First-principles data

CH₃C* → CH₂C* + H* on Mo(110) | harmonic transition-state theory on optB88-vdW//rev-vdW-DF2 (remark: the same calculation in rev-vdW-DF2 missed its lab check on barriers) | log10 of the forward rate constant in s⁻¹ at 200 °C 7.3 | log10 of the forward rate constant in s⁻¹ at 300 °C 8.2 | log10 of the forward rate constant in s⁻¹ at 400 °C 8.9 | log10 kb (s⁻¹ per site, unit coverages) at 300 °C 7.2
*CH₃CCHC(CH₃)O → *CH₃CCHC(CH₂)O + *H on the Co/Si-terminated CoSi(100) facet | harmonic transition-state theory on r2SCAN+rVV10//rev-vdW-DF2 (remark: the same calculation in rev-vdW-DF2 missed its lab check on barriers; the slab's lower magnetic state isn't used) | log10 of the forward rate constant in s⁻¹ at 200 °C 8.0 | log10 of the forward rate constant in s⁻¹ at 300 °C 8.9 | log10 of the forward rate constant in s⁻¹ at 400 °C 9.5 | log10 kb (s⁻¹ per site, unit coverages) at 300 °C 10.9
Ti(NH₂)(HF)F* → Ti(NH₂)F* + HF* on N/Ti-terminated TiN(100) | harmonic transition-state theory on rev-vdW-DF2 (remark: this method missed its lab check on barriers; freeing the products takes more than this barrier; a reactant or product has no intact minimum) | log10 of the forward rate constant in s⁻¹ at 200 °C 10.8 | log10 of the forward rate constant in s⁻¹ at 300 °C 11.2 | log10 of the forward rate constant in s⁻¹ at 400 °C 11.4
the reaction Al(acac)(CH3)* → Al(CH3)* + acac* on Al/Sc-terminated Al3Sc(111), acac: acetylacetonate | harmonic transition-state theory on optB88-vdW//rev-vdW-DF2 (remark: the same calculation in rev-vdW-DF2 missed its lab check on barriers; DFT didn't follow the whole path) | log10 of the forward rate constant in s⁻¹ at 200 °C 7.0 | log10 of the forward rate constant in s⁻¹ at 300 °C 8.0 | log10 of the forward rate constant in s⁻¹ at 400 °C 8.6 | log10 kb (s⁻¹ per site, unit coverages) at 300 °C 8.5
CH₃C(O)O* → CH₂C(O)O* + H* on Ru(101̄5) | harmonic transition-state theory on r2SCAN+rVV10//rev-vdW-DF2 (remark: the same calculation in rev-vdW-DF2 missed its lab check on barriers) | log10 of the forward rate constant in s⁻¹ at 200 °C 3.7 | log10 of the forward rate constant in s⁻¹ at 300 °C 5.1 | log10 of the forward rate constant in s⁻¹ at 400 °C 6.1 | log10 kb (s⁻¹ per site, unit coverages) at 300 °C 5.9
the reaction CNH2* → NH2* + C* on Si-terminated ZrSi2(021) (axes c < a < b) | harmonic transition-state theory on optB88-vdW//rev-vdW-DF2 (remark: the same calculation in rev-vdW-DF2 missed its lab check on barriers) | log10 of the forward rate constant in s⁻¹ at 200 °C 7.9 | log10 of the forward rate constant in s⁻¹ at 300 °C 8.9 | log10 of the forward rate constant in s⁻¹ at 400 °C 9.5 | log10 kb (s⁻¹ per site, unit coverages) at 300 °C -6.2
reaction AlH2(iPr-amd)* → AlH2* + iPr-amd* on Al-terminated θ-CuAl2(001), iPr-amd: N,N'-diisopropylacetamidinate | harmonic transition-state theory on r2SCAN+rVV10//rev-vdW-DF2 (remark: the same calculation in rev-vdW-DF2 missed its lab check on barriers; the barrier may be too low, as DFT didn't follow the whole path; DFT didn't follow the whole path) | log10 of the forward rate constant in s⁻¹ at 200 °C 2.3 | log10 of the forward rate constant in s⁻¹ at 300 °C 4.4 | log10 of the forward rate constant in s⁻¹ at 400 °C 5.9 | log10 kb (s⁻¹ per site, unit coverages) at 300 °C 5.9 | log10 of the reaction probability per gas-surface collision at 300 °C 0.0
reaction Ta((CH3)3CNH)N* → TaN* + (CH3)3CNH* on N-terminated ε-TaN(10-11) | harmonic transition-state theory on RPBE//rev-vdW-DF2 (remark: an earlier saddle may be higher) | log10 of the forward rate constant in s⁻¹ at 200 °C 6.3 | log10 of the forward rate constant in s⁻¹ at 300 °C 7.6 | log10 of the forward rate constant in s⁻¹ at 400 °C 8.4 | log10 kb (s⁻¹ per site, unit coverages) at 300 °C 6.7
reaction Ni(iPr-amd)2* + H* → Ni(iPr-amd)* + HiPr-amd* on Ni/Si-terminated NiSi(111), HiPr-amd: N,N'-diisopropylacetamidine, iPr-amd: N,N'-diisopropylacetamidinate | harmonic transition-state theory on rev-vdW-DF2 (remark: this method missed its lab check on barriers; the path may rise further; the barrier may be far too high, as the path may not begin at the reactant's lowest pose; only an estimate, as no saddle converged) | log₁₀(k1/s⁻¹), forward step, per site with θ = 1 for each adsorbed reactant, T = 200 °C -7.9 | log₁₀(k1/s⁻¹), forward step, per site with θ = 1 for each adsorbed reactant, T = 300 °C -4.4 | log₁₀(k1/s⁻¹), forward step, per site with θ = 1 for each adsorbed reactant, T = 400 °C -2.0 | log10 kb (s⁻¹ per site, unit coverages) at 300 °C -23.3
*CCHCHCHC → *CCHCHCC + *H on the Al/Ir-terminated IrAl(110) facet | harmonic transition-state theory on RPBE//rev-vdW-DF2 | log10 of the forward rate constant in s⁻¹ at 200 °C -8.3 | log10 of the forward rate constant in s⁻¹ at 300 °C -4.5 | log10 of the forward rate constant in s⁻¹ at 400 °C -1.9 | log10 kb (s⁻¹ per site, unit coverages) at 300 °C 1.2
reaction Ir(Me-amd)* + H* → Ir* + HMe-amd* on Ir(111), HMe-amd: N,N'-dimethylacetamidine, Me-amd: N,N'-dimethylacetamidinate | harmonic transition-state theory on r2SCAN+rVV10//rev-vdW-DF2 (remark: the same calculation in rev-vdW-DF2 missed its lab check on barriers; the saddle is only one stage's, and another may be higher; DFT didn't follow the whole path) | log₁₀(k1/s⁻¹), forward step, per site with θ = 1 for each adsorbed reactant, T = 200 °C -3.5 | log₁₀(k1/s⁻¹), forward step, per site with θ = 1 for each adsorbed reactant, T = 300 °C -1.0 | log₁₀(k1/s⁻¹), forward step, per site with θ = 1 for each adsorbed reactant, T = 400 °C 0.8 | log10 kb (s⁻¹ per site, unit coverages) at 300 °C 6.6
the reaction Rh(acac)3* → Rh(acac)2* + acac* on Rh(111) precovered with 10.2 Si per nm², 1.57 nm² cell, acac: acetylacetonate | harmonic transition-state theory on rev-vdW-DF2 (remark: this method missed its lab check on clean surfaces' barriers; the saddle is mainly another motion than the bond's breaking; may be too fast, as any rise to the separated fragments isn't counted) | log10 of the forward rate constant in s⁻¹ at 200 °C 8.8 | log10 of the forward rate constant in s⁻¹ at 300 °C 9.6 | log10 of the forward rate constant in s⁻¹ at 400 °C 10.2 | log10 of the reaction probability per gas-surface collision at 300 °C 0.0
CHCHCH* → C₂H₂* + CH* on Al/Co-terminated CoAl(110) | harmonic transition-state theory on r2SCAN+rVV10//rev-vdW-DF2 (remark: the same calculation in rev-vdW-DF2 missed its lab check on barriers; the slab's lower magnetic state isn't used) | log10 of the forward rate constant in s⁻¹ at 200 °C 10.0 | log10 of the forward rate constant in s⁻¹ at 300 °C 10.6 | log10 of the forward rate constant in s⁻¹ at 400 °C 11.0 | log10 kb (s⁻¹ per site, unit coverages) at 300 °C 1.1
reaction SiOC(CH3)(CHC(CH3)(O))* → acac* + Si* on Si-terminated MnP-type RhSi(011) (axes b < a < c), acac: acetylacetonate | harmonic transition-state theory on r2SCAN+rVV10//rev-vdW-DF2 (remark: the same calculation in rev-vdW-DF2 missed its lab check on barriers) | log10 of the forward rate constant in s⁻¹ at 200 °C 2.4 | log10 of the forward rate constant in s⁻¹ at 300 °C 4.5 | log10 of the forward rate constant in s⁻¹ at 400 °C 6.0 | log10 kb (s⁻¹ per site, unit coverages) at 300 °C 6.4
Ti(C₂H₅)(CH₃)Cl₂(ads) → Ti(CH₃)Cl₂(ads) + C₂H₅(ads) on γ-TiAl(110) with Al termination | harmonic transition-state theory on rev-vdW-DF2 (remark: this method missed its lab check on barriers) | log10 of the forward rate constant in s⁻¹ at 200 °C 6.7 | log10 of the forward rate constant in s⁻¹ at 300 °C 7.9 | log10 of the forward rate constant in s⁻¹ at 400 °C 8.8 | log10 kb (s⁻¹ per site, unit coverages) at 300 °C 9.4
reaction Mo(N(CH3)2)3N* + H* → Mo(N(CH3)2)2N* + HN(CH3)2* on Mo/N-terminated β-Mo2N(001) | harmonic transition-state theory on RPBE//rev-vdW-DF2 | log₁₀(k1/s⁻¹), forward step, per site with θ = 1 for each adsorbed reactant, T = 200 °C -2.9 | log₁₀(k1/s⁻¹), forward step, per site with θ = 1 for each adsorbed reactant, T = 300 °C -0.1 | log₁₀(k1/s⁻¹), forward step, per site with θ = 1 for each adsorbed reactant, T = 400 °C 1.9 | log10 kb (s⁻¹ per site, unit coverages) at 300 °C 0.7